La5Ag2Sn [I4/mcm] / r²SCAN / average Bader volume of La: 28.6 Å^3 / average Bader volume of Ag: 32.2 Å^3 / average Bader volume of Sn: 43.3 Å^3